Computed values

r2SCAN predicts that an O atom (neighbours In at 2.07 Å (which has 6 O), In at 2.09 Å (6 O), In at 2.12 Å (5 O)) in amorphous multicomponent oxide with In, Ga and Zn cations in a mole ratio of 1:2:1 (melt-quench model no. 1, without defects) (remark: not checked against measurements; a learned potential made the glass) has an initial-state O 1s binding-energy shift (relative to its element's mean in the defect-free film) of -0.64 eV. r2SCAN predicts that an O atom (bonded to 3 In; to 4 In without the defect; 3.46 Å from the defect) at interstitial H (charge -1; as a hydroxyl; nearest metals Ga at 2.6 Å, In at 2.6 Å, Ga at 2.6 Å, In at 2.7 Å and Ga at 3.1 Å) in amorphous multicomponent oxide with In, Ga and Zn cations in a mole ratio of 2:2:1 (remark: not checked against measurements; a learned potential made the glass; it may ionize in a larger cell; metals trap two of the electrons, and in HSE06 such forms are almost never as stable as charge +1; without the cell's charged background, about 0.2 eV higher per unit of positive charge; with the core hole its sign may differ) has an initial-state O 1s binding-energy shift (relative to its element's mean in the defect-free film) of -0.88 eV and an initial-state O 1s binding-energy shift (relative to the same atom without the defect) of -0.83 eV. r2SCAN predicts that an O atom (bonded to 2 Ga and 1 Zn; 3.82 Å from the defect) at an O vacancy holding two H (charge +2; as one H on metal and a hydroxyl; the missing O was bonded to 2 Ga and 1 Zn; nearest metals Ga at 1.8 Å, Ga at 1.9 Å, Zn at 2.3 Å, Zn at 2.7 Å and Zn at 3.6 Å) in amorphous Ga-Zn mixed oxide with a molar Ga-to-Zn ratio of 1:2 (remark: not checked against measurements; a learned potential made the glass; without the cell's charged background, about 0.2 eV higher per unit of positive charge; with the core hole its sign may differ) has an initial-state O 1s binding-energy shift (relative to its element's mean in the defect-free film) of 0.45 eV and an initial-state O 1s binding-energy shift (relative to the same atom without the defect) of 0.06 eV. r2SCAN gives an O atom (bonded to 1 In, 1 Ga and 2 Zn; 3.91 Å from the defect) at interstitial H (charge -1; as H on metal; nearest metals In at 1.8 Å, In at 2.0 Å, Ga at 2.8 Å, Zn at 3.3 Å and Zn at 3.4 Å) in amorphous multicomponent oxide with In, Ga and Zn cations in a mole ratio of 4:2:3 (remark: not checked against measurements; a learned potential made the glass; usually not the lowest form at this charge; includes a lasting rearrangement of the glass; without the cell's charged background, about 0.2 eV higher per unit of positive charge; with the core hole its sign may differ) an initial-state O 1s binding-energy shift (relative to its element's mean in the defect-free film) of 0.07 eV and an initial-state O 1s binding-energy shift (relative to the same atom without the defect) of 0.02 eV. r2SCAN gives an O atom (bonded to 1 Ga and 2 Zn; 2.86 Å from the defect) at an O vacancy holding one H (charge +1; as H on metal; the missing O was bonded to 1 Ga and 2 Zn; nearest metals Ga at 1.9 Å, Zn at 2.0 Å, Zn at 2.6 Å, Zn at 2.8 Å and Zn at 2.9 Å) in amorphous Ga-Zn mixed oxide with a molar Ga-to-Zn ratio of 1:5 (remark: not checked against measurements; a learned potential made the glass; includes a lasting rearrangement of the glass; without the cell's charged background, about 0.2 eV higher per unit of positive charge; with the core hole its sign may differ) an initial-state O 1s binding-energy shift (relative to its element's mean in the defect-free film) of -0.24 eV and an initial-state O 1s binding-energy shift (relative to the same atom without the defect) of 0.14 eV. r2SCAN predicts that an O atom (of a hydroxyl; neighbours Ga at 2.09 Å (which has 5 O), In at 2.22 Å (6 O), Ga at 2.30 Å (5 O); H at 0.978 Å; 0.98 Å from the defect) at interstitial H (charge -1; as a hydroxyl; nearest metals Ga at 2.5 Å, In at 2.6 Å, Ga at 2.6 Å, In at 2.8 Å and Ga at 2.9 Å) in amorphous In-Ga oxide (In:Ga = 1:2) (remark: not checked against measurements; a learned potential made the glass; metals trap two of the electrons, and in HSE06 such forms are almost never as stable as charge +1; includes a lasting rearrangement of the glass; without the cell's charged background, about 0.2 eV higher per unit of positive charge; with the core hole its sign may differ) has an initial-state O 1s binding-energy shift (relative to its element's mean in the defect-free film) of 0.29 eV and an initial-state O 1s binding-energy shift (relative to the same atom without the defect) of 0.12 eV. r2SCAN gives an O atom (bonded to 2 Ga and 2 Zn; to 2 Ga and 1 Zn without the defect; 3.80 Å from the defect) at interstitial H (charge +1; as a hydroxyl; nearest metals Zn at 2.3 Å, Zn at 2.6 Å, Zn at 2.6 Å, Zn at 2.7 Å and Ga at 2.8 Å) in glassy InGaZnO4 (remark: not checked against measurements; a learned potential made the glass; without the cell's charged background, about 0.2 eV higher per unit of positive charge; with the core hole its sign may differ) an initial-state O 1s binding-energy shift (relative to its element's mean in the defect-free film) of 0.93 eV and an initial-state O 1s binding-energy shift (relative to the same atom without the defect) of 0.72 eV. r2SCAN predicts that an O atom (bonded to 3 In; to 4 In without the defect; 2.78 Å from the defect) at an O vacancy holding two H (charge +2; as one H on metal and a hydroxyl; the missing O was bonded to 4 In; nearest metals In at 1.9 Å, In at 2.2 Å, In at 2.3 Å, In at 2.5 Å and In at 3.7 Å) in glassy In2O3 (remark: not checked against measurements; a learned potential made the glass; without the cell's charged background, about 0.2 eV higher per unit of positive charge; with the core hole its sign may differ) has an initial-state O 1s binding-energy shift (relative to its element's mean in the defect-free film) of 0.08 eV and an initial-state O 1s binding-energy shift (relative to the same atom without the defect) of 0.30 eV. r2SCAN predicts that an O atom (bonded to 2 In and 2 Zn; 3.09 Å from the defect) at an O vacancy (charge +2; the missing O was bonded to 3 In; nearest metals In at 1.9 Å, In at 2.1 Å, In at 2.6 Å, Zn at 2.9 Å and Zn at 3.3 Å) in amorphous In-Zn mixed oxide with a molar In-to-Zn ratio of 1:1 (remark: not checked against measurements; a learned potential made the glass; without the cell's charged background, about 0.2 eV higher per unit of positive charge; with the core hole its sign may differ) has an initial-state O 1s binding-energy shift (relative to its element's mean in the defect-free film) of 0.36 eV and an initial-state O 1s binding-energy shift (relative to the same atom without the defect) of 0.12 eV. r2SCAN predicts that an O atom (bonded to 1 In and 2 Zn; 2.59 Å from the defect) at interstitial H (charge -1; as H on metal; nearest metals Zn at 1.7 Å, Zn at 1.8 Å, In at 2.1 Å, Zn at 3.1 Å and Zn at 3.7 Å) in amorphous In-Zn mixed oxide with a molar In-to-Zn ratio of 1:2 (remark: not checked against measurements; a learned potential made the glass; usually not the lowest form at this charge; without the cell's charged background, about 0.2 eV higher per unit of positive charge; with the core hole its sign may differ) has an initial-state O 1s binding-energy shift (relative to its element's mean in the defect-free film) of -0.21 eV and an initial-state O 1s binding-energy shift (relative to the same atom without the defect) of -0.41 eV. r2SCAN gives an O atom (bonded to 3 In; to 4 In without the defect; 3.00 Å from the defect) at an O vacancy (charge +2; the missing O was bonded to 2 In and 1 Ga; nearest metals In at 2.0 Å, In at 2.2 Å, Ga at 2.3 Å, In at 3.6 Å and Zn at 3.8 Å) in amorphous multicomponent oxide with In, Ga and Zn cations in a mole ratio of 10:1:1 (remark: not checked against measurements; a learned potential made the glass; includes a lasting rearrangement of the glass; without the cell's charged background, about 0.2 eV higher per unit of positive charge; with the core hole its sign may differ) an initial-state O 1s binding-energy shift (relative to its element's mean in the defect-free film) of -0.18 eV and an initial-state O 1s binding-energy shift (relative to the same atom without the defect) of -0.49 eV. r2SCAN predicts that an O atom (bonded to 2 In, 1 Ga and 1 Zn; 3.92 Å from the defect) at interstitial H (charge -1; as H on metal; nearest metals Zn at 1.7 Å, Zn at 1.7 Å, In at 2.8 Å, Ga at 3.0 Å and Zn at 3.4 Å) in amorphous multicomponent oxide with In, Ga and Zn cations in a mole ratio of 1:1:4 (remark: not checked against measurements; a learned potential made the glass; usually not the lowest form at this charge; without the cell's charged background, about 0.2 eV higher per unit of positive charge; with the core hole its sign may differ) has an initial-state O 1s binding-energy shift (relative to its element's mean in the defect-free film) of 0.13 eV and an initial-state O 1s binding-energy shift (relative to the same atom without the defect) of -0.15 eV. r2SCAN gives an O atom (neighbours Zn at 2.05 Å (which has 4 O), In at 2.09 Å (6 O), In at 2.09 Å (6 O), In at 2.19 Å (6 O)) in amorphous In-Zn oxide (In:Zn = 5:1) (defect-free, quenched sample 2) (remark: not checked against measurements; a learned potential made the glass) an initial-state O 1s binding-energy shift (relative to its element's mean in the defect-free film) of 0.01 eV. r2SCAN predicts that an O atom (bonded to 1 In and 2 Ga; 3.04 Å from the defect) at an O vacancy holding one H (charge +1; as H on metal; the missing O was bonded to 2 In, 1 Ga and 1 Zn; nearest metals Ga at 1.9 Å, Zn at 2.5 Å, In at 2.7 Å, In at 3.1 Å and In at 3.6 Å) in amorphous multicomponent oxide with In, Ga and Zn cations in a mole ratio of 3:2:1 (remark: not checked against measurements; a learned potential made the glass; without the cell's charged background, about 0.2 eV higher per unit of positive charge; with the core hole its sign may differ) has an initial-state O 1s binding-energy shift (relative to its element's mean in the defect-free film) of 0.08 eV and an initial-state O 1s binding-energy shift (relative to the same atom without the defect) of 0.01 eV. r2SCAN gives an O atom (bonded to 1 In and 3 Zn; 3.73 Å from the defect) at an O vacancy (charge 0; the missing O was bonded to 1 In, 1 Ga and 2 Zn; nearest metals Ga at 1.7 Å, Zn at 1.7 Å, In at 1.8 Å, Zn at 2.3 Å and In at 3.4 Å) in amorphous multicomponent oxide with In, Ga and Zn cations in a mole ratio of 1:1:2 (remark: not checked against measurements; a learned potential made the glass; with the core hole its sign may differ) an initial-state O 1s binding-energy shift (relative to its element's mean in the defect-free film) of -0.31 eV and an initial-state O 1s binding-energy shift (relative to the same atom without the defect) of -0.02 eV. r2SCAN predicts that an O atom (bonded to 4 In; 3.24 Å from the defect) at an O vacancy holding two H (charge 0; as two H on metals; the missing O was bonded to 2 In, 1 Ga and 1 Zn; nearest metals In at 2.1 Å, In at 2.1 Å, Ga at 2.3 Å, Zn at 2.8 Å and Ga at 3.3 Å) in amorphous multicomponent oxide with In, Ga and Zn cations in a mole ratio of 3:1:2 (remark: not checked against measurements; a learned potential made the glass; includes a lasting rearrangement of the glass; with the core hole its sign may differ) has an initial-state O 1s binding-energy shift (relative to its element's mean in the defect-free film) of 0.12 eV and an initial-state O 1s binding-energy shift (relative to the same atom without the defect) of 0.02 eV. r2SCAN predicts that an O atom (bonded to 2 In and 2 Ga; 3.25 Å from the defect) at an O vacancy holding two H (charge +2; as one H on metal and a hydroxyl; the missing O was bonded to 1 In and 2 Ga; nearest metals In at 2.0 Å, Ga at 2.2 Å, Ga at 2.2 Å, Ga at 3.2 Å and In at 3.3 Å) in amorphous In-Ga mixed oxide with a molar In-to-Ga ratio of 1:1 (remark: not checked against measurements; a learned potential made the glass; the structure isn't a minimum in HSE06; without the cell's charged background, about 0.2 eV higher per unit of positive charge; with the core hole its sign may differ) has an initial-state O 1s binding-energy shift (relative to its element's mean in the defect-free film) of 0.09 eV and an initial-state O 1s binding-energy shift (relative to the same atom without the defect) of -0.08 eV. r2SCAN predicts that an O atom (bonded to 1 In, 1 Ga and 1 Zn; 2.74 Å from the defect) at an O vacancy (charge +2; the missing O was bonded to 4 In; nearest metals In at 2.1 Å, In at 2.2 Å, In at 2.6 Å, In at 2.9 Å and In at 3.5 Å) in amorphous multicomponent oxide with In, Ga and Zn cations in a mole ratio of 2:1:1 (remark: not checked against measurements; a learned potential made the glass; without the cell's charged background, about 0.2 eV higher per unit of positive charge; with the core hole its sign may differ) has an initial-state O 1s binding-energy shift (relative to its element's mean in the defect-free film) of -0.23 eV and an initial-state O 1s binding-energy shift (relative to the same atom without the defect) of 0.02 eV. r2SCAN gives an O atom (bonded to 1 In, 1 Ga and 2 Zn; 3.34 Å from the defect) at an O vacancy (charge +2; the missing O was bonded to 2 In and 1 Zn; nearest metals In at 2.2 Å, In at 2.5 Å, Zn at 2.7 Å, Ga at 3.4 Å and Ga at 3.5 Å) in amorphous In-Ga-Zn oxide (In:Ga:Zn = 1:3:2) (remark: not checked against measurements; a learned potential made the glass; includes a lasting rearrangement of the glass; without the cell's charged background, about 0.2 eV higher per unit of positive charge; with the core hole its sign may differ) an initial-state O 1s binding-energy shift (relative to its element's mean in the defect-free film) of 0.18 eV and an initial-state O 1s binding-energy shift (relative to the same atom without the defect) of 0.04 eV. r2SCAN gives an O atom (bonded to 1 Ga and 3 Zn; 2.81 Å from the defect) at an O vacancy (charge +2; the missing O was bonded to 1 In, 1 Ga and 2 Zn; nearest metals Zn at 1.8 Å, In at 2.1 Å, Zn at 2.5 Å, Ga at 2.7 Å and Zn at 3.1 Å) in amorphous In-Ga-Zn oxide (In:Ga:Zn = 2:1:3) (remark: not checked against measurements; a learned potential made the glass; includes a lasting rearrangement of the glass; without the cell's charged background, about 0.2 eV higher per unit of positive charge; with the core hole its sign may differ) an initial-state O 1s binding-energy shift (relative to its element's mean in the defect-free film) of -0.28 eV and an initial-state O 1s binding-energy shift (relative to the same atom without the defect) of -0.45 eV. r2SCAN predicts that an O atom (bonded to 2 In and 1 Ga; 2.89 Å from the defect) at interstitial H (charge -1; as a hydroxyl; nearest metals In at 2.4 Å, In at 2.5 Å, In at 2.6 Å, Ga at 2.9 Å and In at 2.9 Å) in amorphous In-Ga mixed oxide with a molar In-to-Ga ratio of 3:1 (remark: not checked against measurements; a learned potential made the glass; it may ionize in a larger cell; metals trap two of the electrons, and in HSE06 such forms are almost never as stable as charge +1; without the cell's charged background, about 0.2 eV higher per unit of positive charge; with the core hole its sign may differ) has an initial-state O 1s binding-energy shift (relative to its element's mean in the defect-free film) of 0.09 eV and an initial-state O 1s binding-energy shift (relative to the same atom without the defect) of -0.16 eV. r2SCAN predicts that an O atom (bonded to 3 In and 1 Ga; 3.97 Å from the defect) at interstitial H (charge -1; as a hydroxyl; nearest metals In at 2.4 Å, In at 2.5 Å, In at 2.6 Å, Ga at 2.8 Å and In at 3.1 Å) in amorphous In-Ga mixed oxide with a molar In-to-Ga ratio of 2:1 (remark: not checked against measurements; a learned potential made the glass; the structure isn't a minimum in HSE06; it may ionize in a larger cell; metals trap two of the electrons, and in HSE06 such forms are almost never as stable as charge +1; without the cell's charged background, about 0.2 eV higher per unit of positive charge; with the core hole its sign may differ) has an initial-state O 1s binding-energy shift (relative to its element's mean in the defect-free film) of 0.47 eV and an initial-state O 1s binding-energy shift (relative to the same atom without the defect) of 0.02 eV. r2SCAN predicts that an O atom (bonded to 1 Ga and 2 Zn; to 1 Ga and 3 Zn without the defect; 1.61 Å from the defect) at interstitial H (charge +1; as a hydroxyl; nearest metals Zn at 2.4 Å, Ga at 2.6 Å, Ga at 2.6 Å, Zn at 2.8 Å and Zn at 2.8 Å) in amorphous Ga-Zn mixed oxide with a molar Ga-to-Zn ratio of 5:1 (remark: not checked against measurements; a learned potential made the glass; without the cell's charged background, about 0.2 eV higher per unit of positive charge; with the core hole its sign may differ) has an initial-state O 1s binding-energy shift (relative to its element's mean in the defect-free film) of -0.38 eV and an initial-state O 1s binding-energy shift (relative to the same atom without the defect) of 0.08 eV. r2SCAN predicts that an O atom (bonded to 3 Ga; 2.91 Å from the defect) at an O vacancy holding one H (charge +1; as H on metal; the missing O was bonded to 1 In and 2 Ga; nearest metals Ga at 1.8 Å, In at 2.2 Å, Ga at 2.3 Å, Ga at 3.4 Å and Ga at 3.7 Å) in amorphous In-Ga mixed oxide with a molar In-to-Ga ratio of 1:5 (remark: not checked against measurements; a learned potential made the glass; without the cell's charged background, about 0.2 eV higher per unit of positive charge; with the core hole its sign may differ) has an initial-state O 1s binding-energy shift (relative to its element's mean in the defect-free film) of 0.23 eV and an initial-state O 1s binding-energy shift (relative to the same atom without the defect) of 0.02 eV.